DFT results

amorphous InZnO_x (In/Zn = 1/2), O atom (neighbours Zn at 1.93 Å (which has 4 O), In at 2.06 Å (5 O), In at 2.14 Å (6 O); 3.21 Å from the defect) at an O vacancy holding one H (charge +1; as H on metal; the missing O was bonded to 3 Zn; nearest metals Zn at 1.7 Å, Zn at 1.8 Å, Zn at 2.7 Å, Zn at 2.9 Å and Zn at 3.2 Å) by LAK on r2SCAN geometries (remark: such values missed their lab check; a learned potential made the glass) -> quadrupole coupling C_Q of ¹⁷O 3.14 MHz, field-gradient asymmetry η 0.61